DFT results

When cubic magnesium telluride (#216) (temperature: 300) is calculated with Boltzmann equation in PBEsol, the PBEsol-BTE ⟨κ_lat⟩ at 300 K is 10.73 W m-1 K-1, the smallest eigenvalue of κ_lat (PBEsol, phonon BTE, T = 300 K) is 10.73 W m-1 K-1, the PBEsol-BTE phonon thermal conductivity anisotropy factor (maximum/minimum) at T = 300 K is 1.00, the average phonon linewidth-to-frequency ratio at 300 K from the Boltzmann transport equation with PBEsol is 1.20 % and the interband tunnelling share of κ_lat at 300 K (Boltzmann equation, PBEsol functional) is 0.91 %.
When Mo3Zn2N (P4132) is calculated with r2SCAN, the TDDFT absorption depth at 30.4 nm is 9.1 nm, the TDDFT absorption depth at 58.4 nm is 7.9 nm, the TDDFT reflectance at 30.4 nm is 1.7 % and the TDDFT reflectance at 58.4 nm is 15.0 %.
When triclinic BiMoO4 (#2) is calculated with r2SCAN, the heat of formation is -1.8 eV atom⁻¹.
We ran r2SCAN on Ba3SrMg2Te2O12 (R3m) and found that its computed band-gap energy is 3.0 eV.